Calculated properties

compound; symmetry; case; experiment; theory; result
magnesium sulphide (MgS); I4/mcm; -; MgS (Fm-3m): density 2.7 g/cm³, cohesive energy 185 kcal/mol (298 K); r2SCAN meta-GGA; "mass per unit volume 1.98 g/cm³; ΔE vs. competing phases 110 meV/atom; cohesive energy 3.90 eV atom⁻¹"
Ga4GeSb2Se; I-42m; -; -; r²SCAN+rVV10; "mass per unit volume 5.39 g/cm³; ΔE vs. competing phases 27 meV/atom; cohesive energy 3.31 eV atom⁻¹"
CrNi2GeO6; P1; -; -; r²SCAN+U; "mass per unit volume 5.83 g/cm³; ΔE vs. competing phases 62 meV/atom"
IrBiYO5; P2_1/c; -; -; r²SCAN+rVV10; "mass per unit volume 9.80 g/cm³; ΔE vs. competing phases 72 meV/atom; cohesive energy 5.56 eV atom⁻¹; total DOS at the Fermi energy 0.32 per eV per atom"
Cu3Ni3Te; C2/m; -; -; r2SCAN meta-GGA; "mass per unit volume 8.42 g/cm³; ΔE vs. competing phases 26 meV/atom; cohesive energy 4.02 eV atom⁻¹; total DOS at the Fermi energy 0.66 per eV per atom"
Sn3HfO5; P2_1/c; -; -; r²SCAN+rVV10; "mass per unit volume 7.44 g/cm³; ΔE vs. competing phases 45 meV/atom; cohesive energy 5.70 eV atom⁻¹"
Al3C2N; P-6m2; -; -; r2SCAN meta-GGA; "mass per unit volume 2.92 g/cm³; ΔE vs. competing phases 203 meV/atom; cohesive energy 5.60 eV atom⁻¹"
V6NiTe6; P-62m; -; -; r²SCAN+rVV10; "mass per unit volume 6.93 g/cm³; ΔE vs. competing phases 112 meV/atom; cohesive energy 4.28 eV atom⁻¹"
GaInPb2Te5; Pna2_1; -; -; r²SCAN+rVV10; "mass per unit volume 6.53 g/cm³; cohesive energy 3.12 eV atom⁻¹"
Au2Co2Se5; Pm; -; -; r²SCAN+rVV10; "mass per unit volume 8.72 g/cm³; ΔE vs. competing phases 38 meV/atom; cohesive energy 3.68 eV atom⁻¹; total DOS at the Fermi energy 0.22 per eV per atom"
Mo3CaP; P-3m1; -; -; r2SCAN meta-GGA; "mass per unit volume 6.26 g/cm³; ΔE vs. competing phases 104 meV/atom; cohesive energy 4.91 eV atom⁻¹; total DOS at the Fermi energy 0.28 per eV per atom"
HfSn2O6; Pnnm; -; -; r²SCAN+rVV10; "mass per unit volume 7.76 g/cm³; ΔE vs. competing phases 21 meV/atom; cohesive energy 5.98 eV atom⁻¹"
BaGe2NbN5; R3m; -; -; r2SCAN meta-GGA; "mass per unit volume 6.07 g/cm³; ΔE vs. competing phases 35 meV/atom; cohesive energy 5.14 eV atom⁻¹"
Sn5Be4As4; F-43m; -; -; r2SCAN meta-GGA; "mass per unit volume 1.56 g/cm³; ΔE vs. competing phases 847 meV/atom; cohesive energy 2.59 eV atom⁻¹"
Cu4OI2; I-42m; -; -; r²SCAN+rVV10; "mass per unit volume 5.67 g/cm³; cohesive energy 3.42 eV atom⁻¹"
TaMnBa2O6; I4/mmm; -; -; r²SCAN+U; mass per unit volume 7.53 g/cm³
W2TaZr2C3; I4/mmm; -; -; r2SCAN meta-GGA; "mass per unit volume 11.85 g/cm³; ΔE vs. competing phases 45 meV/atom; cohesive energy 7.92 eV atom⁻¹; total DOS at the Fermi energy 0.32 per eV per atom"
InBi; P63mc; -; -; r2SCAN meta-GGA; "mass per unit volume 6.96 g/cm³; ΔE vs. competing phases 14 meV/atom; total DOS at the Fermi energy 0.02 per eV per atom"
NaBa3Sc2InAs2O5; I-4m2; -; -; r2SCAN meta-GGA; "mass per unit volume 5.45 g/cm³; ΔE vs. competing phases 11 meV/atom; cohesive energy 5.22 eV atom⁻¹"
Rh2Mn2MgP4; P2_1/m; -; -; r²SCAN+rVV10; "mass per unit volume 5.79 g/cm³; ΔE vs. competing phases 104 meV/atom; cohesive energy 4.48 eV atom⁻¹; total DOS at the Fermi energy 0.30 per eV per atom"
MnLiN; Pmn2_1; -; -; DFT-LDA; "mass per unit volume 4.64 g/cm³; ΔE vs. competing phases 15 meV/atom; total DOS at the Fermi energy 0.30 per eV per atom"
Bi3Sr; Pm-3m; -; -; r2SCAN meta-GGA; "mass per unit volume 9.20 g/cm³; cohesive energy 2.64 eV atom⁻¹; total DOS at the Fermi energy 0.44 per eV per atom"
AlGaOs; Fdd2; -; -; r2SCAN meta-GGA; "mass per unit volume 11.42 g/cm³; ΔE vs. competing phases 22 meV/atom; cohesive energy 5.25 eV atom⁻¹"
CoAgCsF6; P-1; -; -; r²SCAN+U; "mass per unit volume 4.70 g/cm³; ΔE vs. competing phases -4 meV/atom"
Ni2In-type SrF2; P63/mmc; -; SrF2 (Fm-3m): density 4.24 g/cm³ (theoretical full density), cohesive energy 367.1 kcal/mol; r2SCAN meta-GGA; "mass per unit volume 4.97 g/cm³; ΔE vs. competing phases 139 meV/atom; cohesive energy 5.29 eV atom⁻¹"
Ni4BiO8; R-3m; -; -; r2SCAN meta-GGA; "mass per unit volume 5.99 g/cm³; cohesive energy 4.37 eV atom⁻¹"
Be2MgN2; P-4m2; -; -; r2SCAN meta-GGA; "mass per unit volume 2.71 g/cm³; cohesive energy 4.90 eV atom⁻¹"
Cu4Si3; R-3m; -; -; r2SCAN meta-GGA; "mass per unit volume 5.57 g/cm³; ΔE vs. competing phases 68 meV/atom; cohesive energy 4.22 eV atom⁻¹; total DOS at the Fermi energy 0.17 per eV per atom"
c-indium sesquioxide; -; no spin; "In2O3 (Ia-3): cohesive energy 4.46 eV per atom (heats of formation); In2O3 (cubic bixbyite, Ia-3): density 7.17 g/cm³ (298 K)"; r²SCAN+rVV10; "mass per unit volume 7.10 g/cm³; cohesive energy 4.68 eV atom⁻¹"
C3Sb4; C2/m; -; -; r²SCAN+rVV10; "mass per unit volume 5.75 g/cm³; ΔE vs. competing phases 9 meV/atom; cohesive energy 4.89 eV atom⁻¹; total DOS at the Fermi energy 0.06 per eV per atom"
NbBi3O5; P2_1/c; -; -; r²SCAN+rVV10; "mass per unit volume 8.57 g/cm³; ΔE vs. competing phases 61 meV/atom; cohesive energy 4.95 eV atom⁻¹; total DOS at the Fermi energy 0.08 per eV per atom"
SnZnV6; Pmma; no spin; -; r2SCAN meta-GGA; "mass per unit volume 7.13 g/cm³; cohesive energy 4.14 eV atom⁻¹; total DOS at the Fermi energy 0.845 per eV per atom"